[HSE06 on r2SCAN geometries] low-density non-crystalline InGaZnO4 (mass density 5.24 g/cm³), In atom (neighbours O at 2.12, 2.12, 2.15, 2.16 and 2.23 Å; nearest metal Zn at 3.19 Å; 3.91 Å from the defect) at an O vacancy with one H 3.8 Å away (charge 0; as H on metal; the missing O was bonded to 1 In and 2 Zn; the metals nearest to the vacant site are Zn at 1.8 Å, In at 1.9 Å, Zn at 2.1 Å, Zn at 2.5 Å and Zn at 3.2 Å) (remark: a learned potential made the glass; this form is never the stable one in HSE06): s-projected atomic spin population (PAW sphere) = 0.002 electrons, p-electron spin moment of the atom within its PAW sphere = 0.001 electrons, net spin of d character in the atom's projector augmented-wave sphere = 0.000 electrons